DFT results

1. SrYPt2As2 (P63/mmc): r2SCAN resistivity at 300 K (a) 22 μΩ cm, resistivity at 300 K (c) 270 μΩ cm